DFT results

| formula | symmetry | system | method | remark | result |
|---|---|---|---|---|---|
| Li2TaNbO6 | R-3 | (11-20) surface, 10.3 Å film | HSE06@PBE | - | computed smallest valence-to-conduction band gap at the same k-point 5.151 eV |
| In4GaP5 | R3m | (11-20) surface, 6.1 Å film | DFT-PBE | - | electron affinity χ 4.58 eV |
| triclinic Pd4As3PBr4 | P1 | - | DFT-PBE | - | mean bond length at the As site for 4-fold coordination 2.492 Å |
| Fe3MnPtNi | P4mm | (110) surface, 3.6 Å film | DFT-PBEsol | - | net spin moment 2.29 μ_B/atom |
| t-hafnium oxide(100) | - | d_slab = 8.9 Å | DFT (LDA) | - | ionization potential 5.42 eV |
| monoclinic VHf3Se8 | C2/m | - | PBE+D3(BJ) | doubtful | unit cell dimension a 12.05 Å; cell length b 7.226 Å; cell length c 8.682 Å; volumetric mass density 7.421 g/cm^3; average nearest-neighbor distance ⟨d_NN⟩ 2.587 Å; β (conventional cell) 133.9 degrees |
| ZnSiN2 | R3m | S substituting for N (next to 1 Si), 1 in 14 | DFT-PBE | doubtful | energy of substitution 2.01 eV |
| W4Mo | C2/m | (110) surface, 8.5 Å film | optB88-vdW | - | electron work function 4.62 eV |
| hexagonal AlCrNbC | P-6m2 | - | DFT-r2SCAN | - | density of states within about 0.2 eV of the Fermi energy 0.590 states/eV per atom |
| trigonal ordered ZnS0.5Se0.5 | P3m1 | neutral S vacancy (site 1 of 3), 48-atom supercell, referenced to the pure elements | DFT-PBE | doubtful: it includes the strain energy of another functional's geometry | E_form 3.22 eV |
| α-zirconium(10-11) | - | d_slab = 14.8 Å | DFT-r2SCAN | - | density of states within about 0.2 eV of the Fermi energy 1.209 states/eV per atom |
| double perovskite ReSr2LiO6 | I4/m | - | WC | - | computed E_gap 1.97 eV |
| orthorhombic NbTiSi4(110) | F222 | d_slab = 8.3 Å | RPBE | - | computed E_gap 0.00 eV |
| rhombohedral GaAlInScO6 | R3 | - | rSCAN | - | E_mix (ref. In2AlGaO6 and Sc2AlGaO6, both R3) 5.940 meV per atom |
| monoclinic GaAlIn2As3Sb | Pm | neutral antisite Sb on the Al sublattice, supercell of 32 atoms | DFT-PBEsol | - | mean outward relaxation of the nearest neighbours around the defect 0.269 Å; max. displacement of host atoms 0.345 Å |
| hexagonal ordered In0.5Ga0.5S | P63mc | 2D sheet, 2L | HSE06+D3(BJ) | doubtful | electron affinity χ 4.46 eV |